Calculated properties

When an O atom (bonded to 2 Ga and 1 Zn; 3.65 Å from the defect) at an O vacancy (charge 0; the missing O was bonded to 1 In and 2 Zn; nearest metals Zn at 1.9 Å, In at 1.9 Å, Zn at 2.3 Å, Ga at 2.8 Å and Ga at 3.0 Å) in amorphous InGaZnO4 is calculated with DFT-r2SCAN (remark: not checked against measurements; a learned potential made the glass; with the core hole its sign may differ), the initial-state contribution to the O 1s binding energy shift from the average over O atoms in the defect-free film is 0.16 eV and the O 1s binding energy shift without final-state effects, relative to the same atom in the absence of the defect is 0.04 eV.